Computed values

r2SCAN gives tetragonal Y5Pd2Ag (I4/mcm, No. 140) an average QTAIM charge of Y of 1.38 e, an average QTAIM charge of Pd of -2.24 e and an average QTAIM charge of Ag of -2.29 e.
r2SCAN predicts that triclinic MgAg5Au4 (P-1, No. 2) has an average QTAIM charge of Mg of 1.62 e, an average QTAIM charge of Ag of 0.06 e and an average QTAIM charge of Au of -0.47 e.
r2SCAN gives PdAg4Au4 (I4/mmm) an average QTAIM charge of Pd of -0.09 e, an average QTAIM charge of Ag of 0.21 e and an average QTAIM charge of Au of -0.19 e.
r2SCAN gives V12GaAl3 (Pmmm) an average QTAIM charge of V of 0.21 e, an average QTAIM charge of Ga of -1.23 e and an average QTAIM charge of Al of -0.45 e.